DFT results

1. RuAl (space group Pm-3m): RPBE on rescaled r²SCAN geometries (remark: not checked against measurements) area-normalized bulk ballistic conductance G$_{bal}$/A along [111] at 300 K 1.35 ×10¹⁵ S/m²
2. gas-phase dissociative ionization e⁻ + MoMe3 → MoMe2⁺ + CH3 + 2 e⁻: B2GP-PLYP-D3(BJ)//ωB97X-D3(BJ) (remark: not checked against measurements) thermochemical reaction threshold ΔE(0 K) 9.86 eV